{"compound": "a-HfO2 surface at a coverage of 6.7 OH/nm²", "system": "band of the bend of OH bonded to two Hf (mixed with the symmetric Hf-O stretch of OH bonded to two Hf; the 7th highest in wavenumber of 7 such; one mode per cell) at the reacting site after the step O-HfCl3* + H2O → O-HfCl2(OH)* + HCl (earlier: HfCl4 binds at O-H and loses Cl as HCl), 1.2 nm² per periodic cell", "method": "r²SCAN+rVV10", "remark": "one small patch, and a learned potential made the glass; the product may have lower forms", "relative weight of the specified vibration in the band [%]": 68}
{"compound": "defect complex of C_O and H near the interface of amorphous HfO2 on amorphous In2O3", "system": "2.3 angstroms inside the In2O3 (amorphous) from interface 1", "method": "HSE06", "remark": "one site in one model; shallow levels aren't counted; the passivant doesn't stay bonded at the defect; includes a wider rearrangement of the stack; its depth differs with its charge", "stable charge state q for any E_F in the a-In2O3 gap [e]": 7}
{"compound": "amorphous Ga-Zn mixed oxide with a molar Ga-to-Zn ratio of 1:1", "system": "Zn atom (bonded to 4 O; 3.67 Å from the defect) at an O vacancy with one H 2.2 Å away (charge -1; as H on metal; the missing O was bonded to 1 Ga and 3 Zn; the metals nearest to the vacant site are Ga at 1.5 Å, Zn at 1.7 Å, Zn at 1.8 Å, Zn at 2.0 Å and Ga at 3.3 Å)", "method": "r2SCAN", "remark": "not checked against measurements; a learned potential made the glass; metals trap two of the electrons; without the cell's charged background, about 0.2 eV higher per unit of positive charge; with the core hole its sign may differ", "initial-state Zn 1s binding energy relative to the average for zinc in the defect-free film [eV]": -0.16, "initial-state Zn 1s core-level binding energy shift relative to the same atom in the defect-free structure [eV]": 0.03}
{"compound": "bixbyite In2O3", "space_group": "Ia-3", "system": "Hf on In's site next to interstitial F, charge +1, spin 1/2, on the In site with 6 O at a mean 2.19 Å, about C1 symmetry, nucleus: O with 1 Hf at 2.12 Å, 2 In at 2.13 to 2.34 Å and 1 F at 2.23 Å, with the most spin", "method": "PBEsol on HSE06 geometries", "remark": "a lower, rearranged state exists", "¹⁷O A_iso [MHz]": -31.0, "anisotropic ¹⁷O hyperfine coupling constant b (A∥ = a + 2b) [MHz]": -95.6, "¹⁷O NQCC [MHz]": -8.15, "∫(ρ↑ − ρ↓) dV over the atom's Voronoi cell [electrons]": 0.632}
{"compound": "AbbA BccB-stacked GaSe-type In2SeTe bilayer, upper layer Se-In-In-Te and lower layer Te-In-In-Se from the bottom", "system": "stacking written from the bottom layer up, anion sites capitalized", "method": "r²SCAN+rVV10", "remark": "not checked against measurements", "vertical distance between the nearest atomic planes of adjacent layers [Å]": 3.040, "electrostatic potential offset between vacuum plateaus (top minus bottom) [mV]": 24.7, "interlayer shear frequency ω_S in the rigid-layer model [cm-1]": 13.5, "wavenumber of the rigid-layer breathing mode [cm-1]": 22.0, "ΔV (electrostatic potential averaged over atomic sites, top layer − bottom layer) [mV]": 22.9, "2D electron density lost by the bottom layer to the top layer [×10¹² cm⁻²]": -0.11}
{"compound": "monoclinic ZrO2", "space_group": "P21/c", "system": "Si on Zr's site next to a vacancy of O, charge +2, at a 4-fold site of O and a 3-fold site of O, C1 symmetry, atom: the defect's Si, with 4 O as neighbours", "method": "r2SCAN", "highest single-atom vibrational wavenumber with all other atoms frozen [cm-1]": 602, "ν̃_E (intermediate-stiffness axis, all other atoms fixed) [cm-1]": 579, "lowest vibrational wavenumber from the single-atom partial Hessian (all other atoms frozen) [cm-1]": 543}
{"compound": "amorphous In-Zn mixed oxide with a molar In-to-Zn ratio of 2:1", "system": "In atom (neighbours O at 2.07, 2.07, 2.12 and 2.17 Å; H at 1.88 Å; nearest metal In at 3.14 Å; 1.88 Å from the defect) at an O vacancy holding one H (charge +1; as H on metal; the missing O was bonded to 3 In; nearest metals In at 2.1 Å, In at 2.2 Å, In at 2.5 Å, Zn at 3.1 Å and Zn at 3.1 Å)", "method": "LAK on r²SCAN geometries", "remark": "such values missed their lab check, which had only other elements; a learned potential made the glass", "C_Q (e²qQ/h) of ¹¹⁵In [MHz]": 163, "η_Q": 0.18}
{"compound": "Si(100)-(2×1)-H phase with all dimers doubly occupied as H–Si–Si–H", "system": "gain peak (mostly the symmetric C-H stretch of CH3 bonded to O; the lower in wavenumber of 2 such) in the infrared difference spectrum (after less before, reacting groups only, field normal to the surface, 20 cm-1 line width) of the step Si-H* + SiPh(OMe)3 → Si-SiPh(OMe)2* + MeOH, 1.2 nm² per periodic cell", "method": "r²SCAN+rVV10", "remark": "not checked against measurements; the product may have lower forms", "height-matched single-line IR intensity gained per simulation cell [km/mol]": 9.3}